Relaxed structures from a DFT study of Zn2SnO4 (P4122) with Zr on 25% of the Sn sites (3.1×10²¹ cm⁻³); periodic array of neutral dopants, at the undoped r2SCAN lattice

They can include metastable forms, forms that only their symmetry keeps from distorting, and reference structures, such as a clean host or a free molecule. Many lattices were held, and may come from another functional.

A doped cell (16 O, 3 Sn, 8 Zn and 1 Zr atoms), relaxed in r2SCAN on the undoped crystal's lattice:
28
Lattice="6.133 0 0 0 6.133 0 0 0 8.6148" pbc="T T T"
O 4.602 0.013 0.041
Zr 3.066 1.32 0
Zn 0 1.412 0
O 4.568 2.928 0.093
Zn 1.522 4.521 1.079
O 3.19 1.594 2.085
O 6.065 1.571 2.099
Sn 4.682 3.075 2.149
Zn 4.776 0.004 2.171
O 3.199 4.575 2.232
O 6.069 4.563 2.229
Zn 1.554 1.565 3.244
O 4.551 3.213 4.223
Zn 0 4.738 4.307
Sn 3.066 4.712 4.307
O 4.573 6.078 4.254
O 1.582 3.213 4.392
O 1.56 6.078 4.36
Zn 4.579 1.565 5.371
Zn 1.357 0.004 6.444
O 0.064 4.563 6.386
O 2.934 4.575 6.383
O 0.068 1.571 6.516
O 2.943 1.594 6.53
Sn 1.451 3.075 6.465
Zn 4.611 4.521 7.536
O 1.565 2.928 8.522
O 1.531 0.013 8.574
